PtPdV2 (space group Cmmm) was studied in DFT-r2SCAN, where its imaginary part of the interband dielectric function at 0.5 eV equals 58, its imaginary part of the interband dielectric function at 0.75 eV equals 38, its imaginary part of the interband dielectric function at 1 eV equals 39, its imaginary part of the interband dielectric function at 1.25 eV equals 38, its imaginary part of the interband dielectric function at 1.5 eV equals 32 and its imaginary part of the interband dielectric function at 2 eV equals 33.
Within DFT-r2SCAN, ScZrInGa (space group P4mm) is found to have an imaginary part of the interband dielectric function at 3 eV of 16 and an imaginary part of the interband dielectric function at 5 eV of 11.
Within DFT-r2SCAN, Ta5N6 (space group P63/mcm) is found to have an imaginary part of the interband dielectric function at 3 eV of 13 and an imaginary part of the interband dielectric function at 5 eV of 9.6.
Within r²SCAN+rVV10, GaSr4Sb4 (space group P42/nmc) is found to have an imaginary part of the interband dielectric function at 3 eV of 9.5 and an imaginary part of the interband dielectric function at 5 eV of 9.1.
Sn4PdNiCa2 (space group Amm2) was studied in DFT-r2SCAN, where its imaginary part of the interband dielectric function at 0.5 eV equals 34, its imaginary part of the interband dielectric function at 0.75 eV equals 30, its imaginary part of the interband dielectric function at 1 eV equals 18, its imaginary part of the interband dielectric function at 1.25 eV equals 19, its imaginary part of the interband dielectric function at 1.5 eV equals 18 and its imaginary part of the interband dielectric function at 2 eV equals 18.
Ba2SbSe3 (space group Immm) was studied in r²SCAN+rVV10, where its imaginary part of the interband dielectric function at 3 eV equals 4.9 and its imaginary part of the interband dielectric function at 5 eV equals 4.9.
Within DFT-r2SCAN, Sr2Pt3AgAs4 (space group P-4m2) is found to have an imaginary part of the interband dielectric function at 0.5 eV of 40, an imaginary part of the interband dielectric function at 0.75 eV of 29, an imaginary part of the interband dielectric function at 1 eV of 31, an imaginary part of the interband dielectric function at 1.25 eV of 34, an imaginary part of the interband dielectric function at 1.5 eV of 22 and an imaginary part of the interband dielectric function at 2 eV of 8.2.
SnRh5Sc2B2 (space group P4/mbm) was studied in DFT-r2SCAN, where its imaginary part of the interband dielectric function at 3 eV equals 14 and its imaginary part of the interband dielectric function at 5 eV equals 12.
Pd7Sc3Si4 (space group C2/m) was studied in DFT-r2SCAN, where its imaginary part of the interband dielectric function at 0.5 eV equals 76, its imaginary part of the interband dielectric function at 0.75 eV equals 58, its imaginary part of the interband dielectric function at 1 eV equals 37, its imaginary part of the interband dielectric function at 1.25 eV equals 26, its imaginary part of the interband dielectric function at 1.5 eV equals 22 and its imaginary part of the interband dielectric function at 2 eV equals 20.
MgGa (space group I41/a) was studied in DFT-r2SCAN, where its imaginary part of the interband dielectric function at 0.5 eV equals 66, its imaginary part of the interband dielectric function at 0.75 eV equals 65, its imaginary part of the interband dielectric function at 1 eV equals 58, its imaginary part of the interband dielectric function at 1.25 eV equals 48, its imaginary part of the interband dielectric function at 1.5 eV equals 50 and its imaginary part of the interband dielectric function at 2 eV equals 42.
Within DFT-r2SCAN, Ga4Pt4Ba (space group P42/nmc) is found to have an imaginary part of the interband dielectric function at 0.5 eV of 83, an imaginary part of the interband dielectric function at 0.75 eV of 60, an imaginary part of the interband dielectric function at 1 eV of 48, an imaginary part of the interband dielectric function at 1.25 eV of 41, an imaginary part of the interband dielectric function at 1.5 eV of 26 and an imaginary part of the interband dielectric function at 2 eV of 18.
CuTiZr2 (space group P4/mmm) was studied in DFT-r2SCAN, where its imaginary part of the interband dielectric function at 3 eV equals 13 and its imaginary part of the interband dielectric function at 5 eV equals 8.3.
Hf2TiIn (space group I4/mmm) was studied in DFT-r2SCAN, where its imaginary part of the interband dielectric function at 0.5 eV equals 70, its imaginary part of the interband dielectric function at 0.75 eV equals 42, its imaginary part of the interband dielectric function at 1 eV equals 35, its imaginary part of the interband dielectric function at 1.25 eV equals 29, its imaginary part of the interband dielectric function at 1.5 eV equals 27 and its imaginary part of the interband dielectric function at 2 eV equals 23.
In4Mg9 (space group I4/m) was studied in DFT-r2SCAN, where its imaginary part of the interband dielectric function at 0.5 eV equals 144, its imaginary part of the interband dielectric function at 0.75 eV equals 86, its imaginary part of the interband dielectric function at 1 eV equals 62, its imaginary part of the interband dielectric function at 1.25 eV equals 51, its imaginary part of the interband dielectric function at 1.5 eV equals 37 and its imaginary part of the interband dielectric function at 2 eV equals 16.
divanadium nitride (space group Pbcn) was studied in DFT-r2SCAN, where its imaginary part of the interband dielectric function at 0.5 eV equals 66, its imaginary part of the interband dielectric function at 0.75 eV equals 49, its imaginary part of the interband dielectric function at 1 eV equals 43, its imaginary part of the interband dielectric function at 1.25 eV equals 35, its imaginary part of the interband dielectric function at 1.5 eV equals 33 and its imaginary part of the interband dielectric function at 2 eV equals 28.
Within r²SCAN+rVV10, titanium monoselenide (space group P21/m) is found to have an imaginary part of the interband dielectric function at 3 eV of 7.4 and an imaginary part of the interband dielectric function at 5 eV of 9.7.